Computed values

Formula & Symmetry & Functional & F-site Vzz [×10²¹ V/m²] & Fluorine electric field gradient (EFG) asymmetry parameter \\
\hline
La₂CF₂ & P3̄m1, trigonal & r2SCAN & 0.25 & 0.00 \\